DFT results

| crystal | symmetry | case | theory | remark | result |
|---|---|---|---|---|---|
| amorphous In-Ga-Zn-O (In:Ga:Zn = 2:1:1) | - | In atom (with a share of the trapped electrons; neighbours O at 2.17, 2.30, 2.33, 2.36 and 2.43 Å; nearest metal Ga at 2.76 Å; 2.96 Å from the defect) at interstitial H (charge -1; as a hydroxyl; nearest metals Zn at 2.5 Å, Ga at 2.8 Å, In at 2.8 Å, In at 3.0 Å and In at 3.0 Å) | LAK ΔSCF on r2SCAN geometries | not checked against measurements; a learned potential made the glass; it may ionize in a larger cell; metals trap two of the electrons, and in HSE06 such forms are almost never as stable as charge +1; without the cell's charged background, about 0.2 eV higher per unit of positive charge | In 3d core-level binding energy shift relative to the In average in the defect-free film -0.24 eV |
| perovskite SrTiO3 with 3 La for Sr and 3 Al for Ti in 8 formula units | - | one quasi-random cell, stress-free, space group P1, pseudocubic axes a ≤ b ≤ c, single domain at 0 K and fixed strain | r2SCAN+rVV10 with PBEsol's Born charges and ε∞ | this method missed its lab check; omits the quantum motion that keeps real SrTiO3 non-polar | ε_r along b between E = −1 and +1 MV/cm 91.8; field-induced polarization at 1 MV/cm along the b axis, for the stiffer field polarity 7.82 μC/cm2; volumetric capacitive energy density at 1 MV cm⁻¹ along b, for the field sign giving the smaller induced polarization 3.55 J/cm³; field-induced polarization at 1 MV/cm along b in the softer sense 8.25 μC/cm2; dielectric energy density at 1 MV/cm applied in the more easily polarised sense of the b axis 3.75 J/cm³ |
| amorphous In-Ga-Zn oxide (In:Ga:Zn = 2:3:1) | - | O atom (bonded to 3 In and 1 Zn at 2.08 to 2.19 Å), defect-free, quenched sample 1 | r²SCAN | such values missed their lab check; a learned potential made the glass | ¹⁷O QCC (C_Q) 3.15 MHz; asymmetry parameter of the nuclear quadrupole interaction 0.33 |
| bare C54-TiSi2(001) | - | surface Si atom (bonded to Si, and to 3 O of the adsorbate; 0.5 Å above the adsorbate-free surface's top heavy atom) beside reacted O3 (split into 3 × O (on Si and Ti)), coverage 0.64 per nm² | r2SCAN ΔSCF on r2SCAN+rVV10 geometries | its lab check passed, but had no case like this; the thin slab distorts; the surface is metastable, as it has a lower form; other products may be lower | Si 2p3/2 XPS peak position on a Fermi-referenced binding-energy scale calibrated with one measured line 101.10 eV; Si 2p3/2 chemical shift referenced to the substrate's own Si 2p3/2 line 2.13 eV; Si 2p3/2 initial-state shift vs. the substrate line 1.20 eV; screening component of the substrate-referenced silicon 2p3/2 binding-energy shift 0.93 eV |
| polar Pca2₁ phase of HfO2 with 3.12 cat.% Ca and compensating vacancies on 1.56% of O sites | - | (111) film at +2% biaxial strain, one quasi-random Hf31CaO63 cell, single domain, axis 1 the long one and 3 along the polarization as counted from fluorite | r2SCAN+rVV10 | - | e33^clamped-ion 0.57 C/m²; internal-strain part of the piezoelectric stress constant e33 -1.81 C/m²; unrelaxed-ion elastic constant C33 427 GPa |
| gas-phase protolysis Pt(CH3)2(cod) + N2H4 → Pt(NH2NH)(CH3)(cod) + CH4 | - | cod: 1,5-cyclooctadiene | PW6B95-D3(BJ)//ωB97X-D3(BJ) | the same calculation in ωB97M-V missed its lab check on transition metals' reaction enthalpies | H(products) − H(reactants) at 298 K -36.3 kJ/mol |
| O-terminated TiN(111) with 1 ML O on the sites of the next N layer and H on 1/3 of the O atoms | - | MoCl5 adsorbed, 0.93 nm² cell | RPBE//r2SCAN+rVV10 | not checked against measurements; includes a rearrangement of the surface | E_ads of the molecule (negative = bound) -0.93 eV |
| an isolated pair of neutral Nb and Sb atoms | - | lowest electronic state found, positive if the Sb end is positive | scalar-relativistic r2SCAN | - | μ(R = 2.4 Å) -3.96 D |
| hexagonal PtPb | - | (10-10) top surface, current in that plane and perpendicular to [-12-10], single crystal with fully diffuse surfaces | r2SCAN + a Boltzmann size-effect model | not checked against measurements; its bulk resistivity comes from a calculation that missed its lab check | electrical resistivity as a 5 nm thin film at 295 K 50.3 μΩ-cm; electrical resistivity as a 10 nm thin film at 295 K 38.9 μΩ-cm; electrical resistivity as a 20 nm thin film at 295 K 32.7 μΩ-cm |
| trigonal niobium carbide (Nb2C) | P-3m1 | r2SCAN structure | r2SCAN + Boltzmann transport with a constant mean free path | this method missed its lab check; the lattice has imaginary phonons at 295 K in one or more functionals | single-band carrier concentration at 295 K from the absolute value of the mean R_H 0.350 ×10²² cm⁻³; Hall mobility per nm of mean free path at 295 K 7.09 cm2/V·s |
| hydroxylated monoclinic ZrO2(-111), with 4.5 bridging OH per nm² | - | reaction [C4H9S]* + Ru(EtCp)2 → EtCp* + [C4H9S]Ru(EtCp)* (Ru(EtCp)2 = bis(ethylcyclopentadienyl)ruthenium) at a full inhibitor layer of butanethiol (bound by BuSH + OH* → C4H9S* + H2O; 3.0 per nm²), less one molecule per cell,, 1.33 nm² cell | ωB97M-V//r2SCAN+rVV10 | not checked against measurements; the separated products may be too high | ΔE_rxn (separated reactants → separated products) 3.23 eV |
| rhombohedral Rb-Au-Sn compound Rb4Au7Sn2 | R-3m | r2SCAN structure | LAK + Boltzmann transport with a constant mean free path | the same calculation in r2SCAN missed its lab check | single-band carrier concentration at 295 K from the absolute value of the mean R_H 0.459 ×10²² cm⁻³; Hall mobility per nm of mean free path at 295 K 2.96 cm2/V·s |
| ethanethiol inhibitor adsorbed on uncovered Ru(0001) | - | coverage 0.99 per nm², intact | r2SCAN+rVV10 | at best metastable, as a reacted form is lower in r2SCAN+rVV10 | E_def(surface) 0.11 eV; adsorbate strain energy (distortion/interaction analysis) 0.03 eV; interaction energy between the deformed adsorbate and the deformed surface -2.08 eV; adsorption energy contribution from nonlocal vdW correlation -0.43 eV |
| amorphous In-Ga-Zn-O (In:Ga:Zn = 5:1:6) | - | O atom (neighbours Ga at 1.82 Å (which has 4 O), Zn at 1.90 Å (4 O), Zn at 1.95 Å (5 O)), defect-free, quenched sample 2, 1 eV broadening, energy scale calibrated to ZnO's measured peak | r2SCAN with half a core hole | such values missed their lab check; a learned potential made the glass | O K-edge XANES onset energy at σ = 0.25 Mb 532.12 eV; centre of gravity of the oxygen K-edge X-ray absorption spectrum over 528–548 eV 539.01 eV; E_peak (O K-edge XAS, peak 1 of 2) 534.5 eV; O K-edge NEXAFS peak energy (2nd peak out of 2) 538.4 eV |
| orthorhombic Hf0.5Zr0.5O2(100)/amorphous Al2O3 stack | - | mean line of the regular Zr atoms inside the orthorhombic Hf0.5Zr0.5O2 in a stack | PBEsol on HSE06 geometries | one small model of the interface; the alloy is an ordered stand-in | standard deviation of the site-resolved initial-state Zr 3d XPS shifts 0.11 eV |
| amorphous InGaZnO4 surface with OH at an areal density of 6.9 nm⁻² | - | Cl atom (in Cl3Ti; bonded to Ti; one of 2 alike) of the adsorbed product of the step O-H* + TiCl4 → O-TiCl3* + HCl, coverage 0.86 per nm² | r2SCAN+rVV10 | one small patch, and a learned potential made the glass; the surface is metastable, as it has a lower form; the product may have lower forms | bonded Cl–Ti distance 2.23 Å; z − z(top heavy atom of the adsorbate-free surface) 2.4 Å |